{"formula": "AlInP2(100) (P-4m2) [zincblende (110)] on a CeO2(110) (Fm-3m) substrate", "xc": "r2SCAN+rVV10 with HSE06 band edges", "valence offset (film less substrate) [eV]": 2.54, "conduction offset (film less substrate) [eV]": 1.25}
{"formula": "CuAlSe2(110) (I-42d) on a ScNiBi(110) (F-43m) substrate", "xc": "r2SCAN+rVV10 with HSE06 band edges", "valence offset (film less substrate) [eV]": -1.26, "conduction offset (film less substrate) [eV]": 0.84}
{"formula": "CuBr(100) (F-43m) on an InGaP2(001) (P-4m2) [zincblende (100)] substrate, fit 4", "xc": "r2SCAN+rVV10 with dielectric-dependent hybrid r2SCAN band edges", "remark": "not checked against measurements", "valence offset (film less substrate) [eV]": 0.06, "conduction offset (film less substrate) [eV]": 0.83}
{"formula": "CuInSe2(110) (I-42d) on a Ge(110) (Fd-3m) substrate", "xc": "r2SCAN+rVV10 with HSE06 band edges", "valence offset (film less substrate) [eV]": -0.81, "conduction offset (film less substrate) [eV]": -0.74, "expt.": "the interface of Ge with CuInSe2: valence band offset = 0.48 eV (Ge's edge is the higher, amorphous Ge on fractured CuInSe2, photoemission), conduction band offset = 0.25 eV (in size, amorphous Ge on fractured CuInSe2, staggered gaps, photoemission)"}
{"formula": "Ba3SiO5(110) (I4/mcm) on a Sr2Sn(100) (Pnma) substrate", "xc": "r2SCAN+rVV10 with HSE06 band edges", "valence offset (film less substrate) [eV]": -3.39, "conduction offset (film less substrate) [eV]": 1.02}
{"formula": "BiPO4(0001) (P3_121) on a XeF2(110) (I4/mmm) substrate", "xc": "r2SCAN+rVV10 with HSE06 band edges", "valence offset (film less substrate) [eV]": 0.90}
{"formula": "MgGeAs2(110) (I-42d) on an AgInS2(110) (I-42d) substrate, fit 3", "xc": "r2SCAN+rVV10 with HSE06 band edges", "remark": "this method missed its lab check", "valence offset (film less substrate) [eV]": 0.73, "conduction offset (film less substrate) [eV]": 0.79}
{"formula": "BiOI(001) (P4/nmm) on a MgIn2S4(100) (Fd-3m) substrate", "xc": "r2SCAN+rVV10 with HSE06 band edges", "valence offset (film less substrate) [eV]": 0.51}
{"formula": "I-42d AgGaSe2(101) on I-42d AgAlSe2(101)", "xc": "r2SCAN+rVV10 with dielectric-dependent hybrid r2SCAN band edges", "remark": "not checked against measurements", "valence offset (film less substrate) [eV]": 0.40, "conduction offset (film less substrate) [eV]": -0.77}
{"formula": "ZnSe(110) (F-43m) on a ScAlO3(100) (Pnma) substrate", "xc": "r2SCAN+rVV10 with HSE06 band edges", "valence offset (film less substrate) [eV]": 2.57, "conduction offset (film less substrate) [eV]": -1.63}
{"formula": "AgInSe2(110) (I-42d) on an AgGaTe2(110) (I-42d) substrate", "xc": "r2SCAN+rVV10", "remark": "not checked against measurements", "valence offset (film less substrate) [eV]": -0.47, "conduction offset (film less substrate) [eV]": -0.75}
{"formula": "I4/mmm Ba2SnO4(001) on P4/nmm CaHCl(001)", "xc": "r2SCAN+rVV10 with HSE06 band edges", "valence offset (film less substrate) [eV]": 2.18, "conduction offset (film less substrate) [eV]": 1.68}
{"formula": "C(100) (Fd-3m) on a RuGa2(010) (Fddd) substrate", "xc": "r2SCAN+rVV10 with HSE06 band edges", "valence offset (film less substrate) [eV]": -0.75, "conduction offset (film less substrate) [eV]": 3.97}
{"formula": "F-43m InP(110) on I-42d ZnSnAs2(110)", "xc": "r2SCAN+rVV10 with HSE06 band edges", "remark": "not checked against measurements", "valence offset (film less substrate) [eV]": -0.52, "conduction offset (film less substrate) [eV]": 0.22}
{"formula": "F-43m InAs(110) on Pnma LaCrO3(001)", "xc": "r2SCAN+rVV10 with HSE06 band edges", "valence offset (film less substrate) [eV]": 1.71, "conduction offset (film less substrate) [eV]": -2.40}
{"formula": "I-42d CuGaSe2(101) on I-42d ZnGeAs2(101), fit 2", "xc": "r2SCAN+rVV10", "remark": "this method missed its lab check", "valence offset (film less substrate) [eV]": -0.41, "conduction offset (film less substrate) [eV]": -0.43}
{"formula": "I4/mmm Tb2O2Te(101) on Fm-3m CeO2(111)", "xc": "r2SCAN+rVV10 with HSE06 band edges", "remark": "4f levels left out", "valence offset (film less substrate) [eV]": 2.65, "conduction offset (film less substrate) [eV]": 0.94}
{"formula": "AgGaSe2(103) (I-42d) on a CuGaTe2(103) (I-42d) substrate", "xc": "r2SCAN+rVV10 with dielectric-dependent hybrid r2SCAN band edges", "remark": "not checked against measurements", "valence offset (film less substrate) [eV]": -0.95, "conduction offset (film less substrate) [eV]": -0.48}
{"formula": "CuBr(100) (F-43m) on a GaAs(100) (F-43m) substrate, fit 2", "xc": "r2SCAN+rVV10 with dielectric-dependent hybrid r2SCAN band edges", "remark": "not checked against measurements", "valence offset (film less substrate) [eV]": -0.25, "conduction offset (film less substrate) [eV]": 1.07, "expt.": "the interface of GaAs with CuBr: valence band offset = 0.85 eV (in size, photoemission), conduction band offset = 0.74 eV (CuBr's edge is the higher, photoemission)"}
{"formula": "InGaP2(100) (P-4m2) [zincblende (110)] on a BaTiO3(110) (P4mm) substrate", "xc": "r2SCAN+rVV10 with HSE06 band edges", "valence offset (film less substrate) [eV]": 3.17, "conduction offset (film less substrate) [eV]": 1.67}
{"formula": "Fd-3m Ge(110) on I-42d ZnGeAs2(110)", "xc": "r2SCAN+rVV10 with HSE06 band edges", "remark": "not checked against measurements", "valence offset (film less substrate) [eV]": 0.48, "conduction offset (film less substrate) [eV]": 0.13}
{"formula": "AlInAs2(001) (P-4m2) [zincblende (100)] on a ZnSe(100) (F-43m) substrate, fit 2", "xc": "r2SCAN+rVV10", "remark": "not checked against measurements", "valence offset (film less substrate) [eV]": 0.34, "conduction offset (film less substrate) [eV]": -0.30}
{"formula": "I4/mmm Na3PaF8(110) on F-43m AlSb(110)", "xc": "r2SCAN+rVV10 with HSE06 band edges", "valence offset (film less substrate) [eV]": -5.92, "conduction offset (film less substrate) [eV]": -1.17}
{"formula": "WS2(0001) (P6_3/mmc) on a BaSiO3(001) (P2_12_12_1) substrate", "xc": "r2SCAN+rVV10 with HSE06 band edges", "valence offset (film less substrate) [eV]": 1.35, "conduction offset (film less substrate) [eV]": -3.61}
{"formula": "Sb2Se3(100) (Pnma) on a Ge3N4(10-10) (P31c) substrate", "xc": "r2SCAN+rVV10 with HSE06 band edges", "valence offset (film less substrate) [eV]": 0.42, "conduction offset (film less substrate) [eV]": -2.06}
{"formula": "K2PtS2(011) (Immm) on a PbS(100) (Fm-3m) substrate", "xc": "r2SCAN+rVV10 with HSE06 band edges", "valence offset (film less substrate) [eV]": -0.28}
{"formula": "RbO(011) (Immm) on a K2SO4(100) (Pnma) substrate", "xc": "r2SCAN+rVV10 with HSE06 band edges", "valence offset (film less substrate) [eV]": 3.82, "conduction offset (film less substrate) [eV]": -0.27}
{"formula": "I-42d CuAlSe2(110) on I-42d MgSiAs2(110)", "xc": "r2SCAN+rVV10", "remark": "this method missed its lab check", "valence offset (film less substrate) [eV]": 0.24, "conduction offset (film less substrate) [eV]": 0.31}
{"formula": "InTaO4(010) (P2/c) on a Sc2O3(100) (Ia-3) substrate", "xc": "r2SCAN+rVV10 with HSE06 band edges", "valence offset (film less substrate) [eV]": -0.20, "conduction offset (film less substrate) [eV]": -0.52}
{"formula": "AlAs(110) (F-43m) on a GeTe(11-20) (R3m) substrate", "xc": "r2SCAN+rVV10 with HSE06 band edges", "valence offset (film less substrate) [eV]": -0.85, "conduction offset (film less substrate) [eV]": 0.43}
{"formula": "XeF4(11-1) (P2_1/c) on a MgWO4(11-1) (P2/c) substrate", "xc": "r2SCAN+rVV10 with HSE06 band edges", "valence offset (film less substrate) [eV]": -1.48, "conduction offset (film less substrate) [eV]": -1.64}
{"formula": "CdS(110) (F-43m) on a CuAlO2(01-12) (R-3m) substrate", "xc": "r2SCAN+rVV10 with HSE06 band edges", "valence offset (film less substrate) [eV]": -0.42, "conduction offset (film less substrate) [eV]": -1.80}